Simulation summary

At the harmonic transition-state theory on rev-vdW-DF2 level, the bond scission of adsorbed CH2OH that gives CHOH* and H* on ruthenium (0001) (remark: this method missed its lab check on barriers) shows a log10(kf/s⁻¹) at 200 °C of 11.1, a log10(kf/s⁻¹) at 300 °C of 11.5, a log10(kf/s⁻¹) at 400 °C of 11.7 and a common logarithm of the rate constant of the back reaction in s⁻¹ per site, at 300 °C and unit coverages of 8.3.

According to r2SCAN+rVV10, the reaction ZrCp(NMe2)3 → C11H22N3Zr* + H* (by C-H scission; ZrCp(NMe2)3 = (cyclopentadienyl)tris(dimethylamido)zirconium) on bare W(110) slab (lateral cell area: 1.13 nm²) (remark: not checked against measurements) has a reaction energy before product desorption, relative to the separated reactants of -4.64 eV.

According to ωB97M-V with measured sublimation enthalpies and rev-vdW-DF2's formation energy of the solid, the reaction Mo((CH3)3CN)2(N(CH3)2)2(g) + 6 SiH2Cl2(g) → MoSi2(s) + 2 CH3C(CH2)CH3(g) + 4 SiHCl3(g) + 2 CH3NCH2(g) + 6 H2(g) + N2(g) (remark: this method missed its lab check) has a reaction enthalpy at 298 K of -0.22 eV.

At the r2SCAN+rVV10 level, an O atom (in a molecule with no bond to the surface; bonded to C; accepting 2 H bonds from O) of intact adsorbed CF3COOH on α-cristobalite SiO2 (101) with silanol number αOH = 4.9 nm⁻² (single silanols) (adsorbate coverage of 0.61 per nm²) shows an O-C bond distance of 1.22 Å, a shortest H···acceptor distance among hydrogen bonds accepted from O of 1.81 Å and a Δz above the uppermost heavy atom of the adsorbate-free surface of 1.2 Å.

At the B2GP-PLYP-D3(BJ)//ωB97X-D3(BJ) level, the gas-phase dissociative electron attachment e⁻ + Hf(vinyl)(OMe)3 → Hf(vinyl)(OMe)2 + OCH3⁻ (remark: not checked against measurements) shows a thermodynamic threshold (T = 0 K) of 3.87 eV.

At the PBE0-D3(BJ)//ωB97X-D3(BJ) level, electron-impact ion-pair formation from gas-phase Ag(O2CH) giving Ag⁺ + O2CH⁻ (remark: not checked against measurements) shows a thermodynamic threshold (T = 0 K) of 7.17 eV.

At the DFT-r2SCAN level, amorphous InGaZnO4 (remark: a learned potential made the glass) shows a mean In–O bond length, d(In–O) of 2.178 Å, a mean Ga–O bond length, d(Ga–O) of 1.890 Å, a mean Zn–O bond length, d(Zn–O) of 2.019 Å, a mean coordination number (CN) of In of 5.47, a mean coordination number (CN) of Ga of 4.34 and a mean coordination number (CN) of Zn of 4.27.

According to rev-vdW-DF2//r2SCAN+rVV10, the reaction BH3(g) → BH2* + H* (dissociative adsorption; BH2 goes to the C atom and H to the Si atom) at two bonded surface atoms (bare Si and bare C) on otherwise H-covered 4H-SiC(11-20) (1.07 nm² cell) (remark: not checked against measurements) has a reaction energy from separated reactants to product of -3.03 eV.

According to ωB97M-V//ωB97X-D3(BJ), the gas-phase dissociation BH2(OEt)⁺ → BH(OEt)⁺ + H (remark: not checked against measurements) has a dissociation energy at 0 K of 0.39 eV.

At the B2GP-PLYP-D3(BJ)//ωB97X-D3(BJ) level, the gas-phase reaction e + Co(O2CH)2 → Co(O2CH) + O2CH⁺ + 2e with rearrangement of the cation (remark: not checked against measurements; spin-contaminated; an electronic state is unsure) shows a thermodynamic threshold (T = 0 K) of 12.73 eV.

At the r2SCAN-D4//ωB97X-D3(BJ) level, the gas-phase ion-pair formation e⁻ + GeCl3(dmae) → GeCl3⁻ + dmae⁺ (rearranged) + e⁻ (dmae: 2-dimethylaminoethoxo) (remark: not checked against measurements) shows a thermodynamic threshold (T = 0 K) of 4.84 eV.

According to r2SCAN+rVV10 on rescaled rev-vdW-DF2 geometries, surface-bound atomic silicon on aluminum (111) (2.0 Si/nm², most stable site) (remark: the same calculation in rev-vdW-DF2 missed its lab check on pure metals) has an adsorption energy (Si taken from solid Si, negative if exothermic) of 0.74 eV.

At the r2SCAN+rVV10 level, wurtzite ZnO doped with 25% Ca on the cation sites ((0001) thin film under 0% biaxial strain, one quasirandom Zn36Ca12O48 supercell, monodomain state) shows a clamped-ion piezoelectric constant e33 of -0.54 C m⁻², an internal-strain term of e33 of 2.37 C m⁻² and an unrelaxed-ion elastic constant C33 of 250 GPa.

According to ωB97X-D3(BJ), the transition state of the gas-phase silylation Al(CH3CH(CH3)O)(CH3)2 + Si2H6 → Al(CH3CH(CH3)O)(SiH3)(CH3) + SiH3CH3 (reaction path with 2S+1 = 1) has an interatomic distance R(Al-C) of the cleaving bond of 2.09 Å, an Al-C Mayer bond order (breaking bond) of 0.58, a length of the breaking Si–Si bond of 2.61 Å, a Mayer bond index of the cleaving Si–Si bond of 0.58, an Al-Si distance (forming bond) of 2.51 Å and a BO_Mayer(Al–Si) of the forming bond of 0.45.

According to r2SCAN+rVV10, H2S adsorption on clean P4_2/mnm TiO2(110) (coverage 0.87 × 10¹⁴ cm⁻², molecular state) (remark: not checked against measurements; depends on the slab's thickness) has a ΔE_ads (negative means binding) of -0.82 eV.

According to DFT-r2SCAN, platinum on a copper site at a coherent twin boundary (CTB) on (111) in Cu in Fm-3m (remark: not checked against measurements) has a ΔE_seg (site adjacent to the fault plane, nearest position, negative = segregation favored) of 0.000 eV and a segregation energy at the lowest-energy site near the fault (negative = bound) of -0.005 eV.

At the r2SCAN+rVV10//rev-vdW-DF2 level, an adlayer of hfac on Ir(111) (1.61 nm² cell, hfac: hexafluoroacetylacetonate) (remark: not checked against measurements) shows a mean formation energy per adsorbate at 0.6 per nm², referenced to H2O(g), CH4(g), HF(g) and H2(g) of 8.78 eV, a mean formation energy per adsorbate at 1.9 per nm², referenced to H2O(g), CH4(g), HF(g) and H2(g) of 8.78 eV, a mean formation energy per adsorbate at 2.5 per nm², referenced to H2O(g), CH4(g), HF(g) and H2(g) of 8.86 eV and a mean formation energy per adsorbate at 3.1 per nm², referenced to H2O(g), CH4(g), HF(g) and H2(g) of 9.13 eV.

According to LAK + Boltzmann transport with a constant mean free path, fcc La (r2SCAN-optimized geometry) (remark: the same calculation in r2SCAN missed its lab check; the structure isn't fully relaxed; the lattice has imaginary phonons at 295 K in one or more functionals) has an effective carrier density derived from the magnitude of the averaged Hall coefficient at 295 K of 68.4 ×10²² cm⁻³ and a μ_Hall/ℓ (T = 295 K, MFP ℓ in nm) of 0.112 cm²/(V s).

According to optB88-vdW//rev-vdW-DF2, SiH4(a) → SiH3(a) + H(a) on Si-terminated C54-TiSi2(111) with 8.8 atoms/nm² of predeposited Si (simulation cell of 1.36 nm² in the surface plane) (remark: not checked against measurements) has a ΔE of reaction with adsorbates at infinite separation of -0.48 eV.

According to rev-vdW-DF2, one K atom on free-standing monolayer 1H-TaS2 with one Ta vacancy (where it lands, in a periodic sheet of 47 atoms) has a vacuum level on the atom's side minus Fermi level of 6.11 eV.

According to HSE06 on r2SCAN geometries, InAs (F-43m) with Cd on 3.12% of the In sites (5.6×10²⁰ cm⁻³) (periodic array of neutral dopants, at the undoped r2SCAN+rVV10 lattice, no spin-orbit coupling) (remark: not checked against measurements) has a zone-folding-corrected Fermi velocity ratio vF(doped)/vF(undoped band) of 1, a fraction of spectral weight remaining in the unfolded band at the Fermi surface (FS) of 95 %, a Cd-derived fraction of the band at the Fermi level EF of 2.1 % and a fraction of the band on the replaced host atom prior to doping, at the Fermi surface of 0.8 %.

At the LAK on r2SCAN geometries level, C2/m β-Ga2O3 with 2.5% Mo substitution on the Ga sublattice (9.5×10²⁰ dopants/cm³) (uncharged dopants in a regular array, each next to 6 oxygen atoms, r2SCAN lattice as before doping, SOC ignored) (remark: not checked against measurements) shows a mean energy of the majority-spin Mo d level in the conduction band (above the valence band edge) of 6.57 eV, a bottom of the majority-spin Mo d level in the conduction band (above the valence band edge) of 6.41 eV, a top of the majority-spin Mo d level in the conduction band (above the valence band edge) of 6.88 eV, a filling of the majority-spin Mo d level in the conduction band of 0.0 % and a share on Mo of the majority-spin Mo d level in the conduction band of 32 %.

According to scalar-relativistic r2SCAN, the Ru + Au system (two neutral atoms in free space) (ruthenium projectile, gold target at rest, energies in the laboratory system, classical scattering by the repulsive branch of the lowest state identified) (remark: not checked against measurements) has a nuclear stopping cross section per target atom at a projectile energy of 151 eV of 353 eV Å², a nuclear stopping cross section per target atom at a projectile energy of 454 eV of 700 eV Å², a nuclear stopping cross section per target atom at a projectile energy of 1513 eV of 1380 eV Å² and a nuclear stopping cross section per target atom at a projectile energy of 4539 eV of 2350 eV Å².

According to r2SCAN with semicore states, an O atom (bonded to 1 In, 1 Ga and 1 Zn at 1.83 to 2.08 Å) (the lower in coupling of 2 such) in a-InGaZnO (In:Ga:Zn = 2:1:1) (non-defective cell, melt-quench realization 5) (remark: such values missed their lab check; a learned potential made the glass) has an oxygen-17 quadrupolar coupling C_Q of 5.31 MHz.

At the scalar-relativistic ωB97M-V level, the Sc + Kr system (two neutral atoms in free space) (head-on impact, CM-frame energies, lowest electronic state obtained) (remark: not checked against measurements) shows a minimum approach distance at an energy of 1000 eV of 0.550 Å and a minimum approach distance at an energy of 3000 eV of 0.3803 Å.

According to PBEsol on rescaled r2SCAN geometries, S migration by the interstitial mechanism in Mo in Im-3m (remark: not checked against measurements; the barrier differs much at the rougher settings that chose the path) has a classical energy barrier to three-dimensional migration (no ZPE) of 0.25 eV and an activation energy for three-dimensional migration including r2SCAN zero-point energy of 0.23 eV.

At the LAK level, SrSn in Cmcm (structure optimized with r2SCAN, axes chosen so that b > a > c) shows a Sharvin conductance per unit area through the (001) plane of 0.214 ×10¹⁵ S/m², a Sharvin conductance per unit area through the (100) plane of 0.159 ×10¹⁵ S/m², a Sharvin conductance per unit area through the (010) plane of 0.106 ×10¹⁵ S/m², a Sharvin conductance per unit area through the (110) plane of 0.159 ×10¹⁵ S/m², a Sharvin conductance per unit area through the (101) plane of 0.197 ×10¹⁵ S/m² and a Sharvin conductance per unit area through the (011) plane of 0.204 ×10¹⁵ S/m².

At the ωB97M(2)//PBE0-D3(BJ) level, the gas-phase reaction RuCpCl(CO)2 → RuCl(CO)2 + Cp (remark: not checked against measurements; far from the other functionals) shows a bond dissociation energy at 298 K (as an enthalpy) of 388.2 kJ/mol.

According to DFT-r2SCAN, an O atom (bonded to 2 In and 1 Ga; 3.73 Å from the defect) at interstitial H (charge -1; as a hydroxyl; nearest metals Ga at 2.4 Å, In at 2.4 Å, Ga at 2.4 Å, In at 2.7 Å and Ga at 2.7 Å) in a-In-Ga-O (cation ratio In:Ga = 2:1) (remark: not checked against measurements; a learned potential made the glass; the structure isn't a minimum in HSE06; metals trap two of the electrons, and in HSE06 such forms are almost never as stable as charge +1; without the cell's charged background, about 0.2 eV higher per unit of positive charge; with the core hole its sign may differ) has an O 1s BE shift (initial state only) vs. mean O BE of the defect-free film of 0.11 eV and an initial-state oxygen 1s core-electron binding energy minus that of the same atom without the defect of 0.03 eV.

At the PBEsol on r2SCAN geometries level, one impact of a neutral 6.8 eV Xe atom on bare (111) face of Pt (incident at 30° from the normal, on a line that passes 0.39 Å from Pt at the top and 0.99 Å from Pt 2.3 Å below the top, slab at 0 K, at the moment of the greatest force on the projectile) (remark: not checked against measurements; one trajectory, not a mean) shows a P.E. w.r.t. the resting slab and a non-interacting projectile of 3.73 eV.

According to ωB97M-V/C-PCM//B3LYP-D4, the SiON wet-etch step in which HF2⁻ cleaves the Si-O bond of the model cluster SiF3-OSi(NH2)3 in water (associative alternative to the lowest reaction path identified, at 1 M etchant with 3 more explicit waters) (remark: this method missed its lab check; rough, as a constrained structure stands in for a saddle) has a free energy of activation ΔG_act (25 °C, max. rise from reactants or any prior minimum) of 65.5 kJ/mol.

At the optB88-vdW//rev-vdW-DF2 level, an adlayer of Cp on Rh(211) (simulation cell of 1.78 nm² in the surface plane) (remark: not checked against measurements) shows a mean reaction energy per adsorbate for forming the adlayer from CH4(g) and H2(g), at 0.6 nm⁻² of 3.58 eV, a mean reaction energy per adsorbate for forming the adlayer from CH4(g) and H2(g), at 1.1 nm⁻² of 3.60 eV, a mean reaction energy per adsorbate for forming the adlayer from CH4(g) and H2(g), at 1.7 nm⁻² of 3.67 eV, a mean reaction energy per adsorbate for forming the adlayer from CH4(g) and H2(g), at 2.2 nm⁻² of 3.71 eV, a mean reaction energy per adsorbate for forming the adlayer from CH4(g) and H2(g), at 2.8 nm⁻² of 4.00 eV and a mean reaction energy per adsorbate for forming the adlayer from CH4(g) and H2(g), at 3.4 nm⁻² of 4.15 eV.